Computed values

WC run on NaAgPbSnCl6 in R3 (remark: doubtful: it includes the strain energy of another functional's geometry) finished: energy relative to the composition-weighted average of Na2PbSnCl6 and Ag2PbSnCl6 in their R3 forms = 4.375 meV per atom